Task: estimate the DD-RSH-CAM result for BaCF [C2/m] (+1.2% biaxial strain in the (001) plane).
Answer: computed VBM–CBM gap 6.6 eV

Task: estimate the r2SCAN result for CaCuAgSi$_{2}$ [No. 119].
Answer: DOS near E$_{F}$ (about ±0.2 eV) 0.272 states/eV per atom, ħω_p (directional average) 5.556 eV, unscreened plasma energy in the basal plane 5.247 eV, ħω_p,c 6.128 eV, direction-averaged ρλ 14.53 10⁻¹⁶ Ω m² and ρ$_{0λ}$ within the basal plane 16.36 10⁻¹⁶ Ω m²

Q: What does PBEsol give for ordered GeS$_{0.25}$Te$_{0.75}$ [No. 12] (remark: doubtful: the gap is so narrow that the bands may be inverted)?
A: The reciprocal of the direction-averaged inverse hole effective mass is 0.113 m0.

Task: estimate the vdW-DF3-opt1 result for Zn$_{2}$CdTe$_{3}$ [No. 36].
Answer: volume per atom 30 Å³ per atom

Q: What does PBEsol+DMFT give for ordered Mn$_{3}$In$_{0.5}$Ga$_{0.5}$C [No. 225] (+2% uniaxial strain along [001], other dimensions held)?
A: The computed VBM–CBM gap is 0.0 eV.

Task: estimate the r2SCAN result for BaCrNiAs$_{2}$ [No. 119] (+3.6% biaxial strain in the (100) plane, other dimensions held) (remark: doubtful).
Answer: net magnetization 0.4 μB per atom

Q: What does PBEsol give for ordered KNa$_{0.5}$Li$_{0.5}$ZnS$_{2}$ [No. 21] (remark: doubtful)?
A: The reciprocal of the direction-averaged inverse hole effective mass is 1.146 m0.

Q: What does MGGAC give for Mo$_{3}$S$_{4}$SeTe [No. 8]?
A: The computed min. direct gap is 1.491 eV.

Task: estimate the HSE06 result for Rb2TaF4 [Fmmm].
Answer: computed VBM–CBM gap 0.0 eV

Task: estimate the SevenNet-l3i5 (machine-learned potential) result for TiIrCoIn [No. 216].
Answer: volume per atom 15 Å³ per atom

Q: What does LDA give for MgBeSe$_{2}$ [No. 122]?
A: The computed VBM–CBM gap is 2.5 eV.

Task: estimate the LDA result for SrMg$_{2}$Si$_{2}$ [No. 139].
Answer: DOS near E$_{F}$ (about ±0.2 eV) 0.330 states/eV per atom

Task: estimate the HSE06 result for In$_{3}$P$_{2}$Sb [No. 156] (on the lattice of In3P2As).
Answer: computed VBM–CBM gap 0.3 eV

Q: What does r2SCAN give for WC-type ZrSe [P-6m2]?
A: The volumetric mass density is 7.022 g cm⁻³, the average nearest-neighbor distance is 2.749 angstrom, the lattice parameter a is 3.580 angstrom, the c-axis length is 3.625 angstrom and the ⟨d⟩ from the Se site to its 6 NNs is 2.749 angstrom.

Task: estimate the r2SCAN result for Ca$_{3}$Hg$_{2}$Ga [No. 123].
Answer: bulk elastic modulus 42 GPa

Q: What does PBEsol give for In$_{2}$AlP$_{2}$As [No. 119] (-0.8% biaxial strain in the (001) plane)?
A: The volume per atom is 24 Å³ per atom.

Q: What does r2SCAN give for Ta3Mn3Ir3Al2Tl [Imm2] (-2.25% biaxial strain in the (001) plane)?
A: The volume per atom is 14 Å³ per atom.

Q: What does PBEsol give for Mg$_{2}$Rh$_{4}$GaSi [No. 123]?
A: The computed VBM–CBM gap is 0.0 eV.

Task: estimate the r2SCAN result for NbNi6Al [P-6m2] (remark: doubtful).
Answer: resistivity ρ at 300 K 44 μΩ cm

Task: estimate the BEEF-vdW result for LiIn$_{2}$AsTe$_{2}$ [No. 119].
Answer: C13 21.80 GPa, C33 39.36 GPa, C44 16.19 GPa, ν (Hill average) 0.292, aggregate compressional wave velocity V$_{P}$ 3.190 km/s and polycrystalline transverse sound velocity 1.728 km/s

Q: What does PBEsol give for MgScZn [No. 189]?
A: The volume per atom is 19 Å³ per atom.

Task: estimate the SevenNet-l3i5 (machine-learned potential) result for CoAl$_{2}$Si [No. 194] (remark: without LO-TO splitting).
Answer: top zone-centre optical mode 386 cm⁻¹

Task: estimate the PBEsol result for BaZnMgTe$_{3}$ [No. 63] (remark: doubtful: the gap is so narrow that the bands may be inverted).
Answer: electron band mass 0.12 m0

Task: estimate the LDA result for CaSnO$_{3}$ [No. 148].
Answer: minimum optical phonon frequency ω$_{min}$ at the Γ point (imaginary modes negative) 154.5 cm⁻¹